A C atom (in C9H24N3Zr; bonded to 3 H and N; C-N 1.44 Å; one of 2 alike) of reacted Zr(NEtMe)4 (split into C9H24N3Zr (on O and Si) and C3H8N (on Si)) on dried non-crystalline SiO2 with strained, surface-exposed Si and free OH at an areal density of 1.4 nm⁻² (coverage 0.69 per nm²) was studied in PBEsol ΔSCF on r²SCAN+rVV10 geometries (remark: its lab check passed, but had no case like this; one small patch, and a learned potential made the glass; the surface is metastable, as it has a lower form; other products may be lower), where its C 1s core-level binding energy (CLBE, from the surface's pre-adsorption vacuum level, aligned to one measured peak) equals 290.85 eV.